| crystal | symmetry | case | method | remark | isotropic hyperfine constant a(²⁹Si) [MHz] | anisotropic ²⁹Si hyperfine constant b (A∥ = a + 2b) [MHz] |
|---|---|---|---|---|---|---|
| β-SiC | - | B-B pair (B$_{\mathrm{C}}$–B$_{\mathrm{Si}}$), 3C polytype, charge -1, spin 1/2, about C3v symmetry, nucleus: Si with 4 C at 1.89 to 1.90 Å, 4.66 Å from the atom with the most spin, mean of 3 alike | PBEsol on HSE06 geometries | the isotropic part lacks core polarization | -24.6 | -3.69 |
| diamond cubic Si | Fd$\bar{3}$m | Zn-Cr pair (Zn$_{\mathrm{Si}}$–Cr$_{\mathrm{i}}$), charge 0, spin 2, about Cs symmetry, nucleus: Si with 3 Si at 2.34 to 2.38 Å, 1 Zn at 2.43 Å and 1 Cr at 2.70 Å, 2.7 Å from the atom with the most spin | DFT-HSE06 | the isotropic part lacks core polarization | -1.72 | -2.14 |